DFT results

[r2SCAN with spin–orbit coupling] ScNiSi3 (Cmmm) (remark: The undoped crystal's own electrons and holes change the coefficient by 10 μV/K or more up to 10²¹ per cm³ at 300 K, up to 10²¹ at 600 K and up to 10²¹ at 900 K, and the second set's often at heavier doping and lower temperature too. Those values hang on the overlap, and on giving electrons and holes the same relaxation time): 300 K conductivity-to-relaxation-time ratio (undoped) = 350 ×10¹⁸ per Ω m s, 600 K conductivity-to-relaxation-time ratio (undoped) = 350 ×10¹⁸ per Ω m s, 900 K conductivity-to-relaxation-time ratio (undoped) = 340 ×10¹⁸ per Ω m s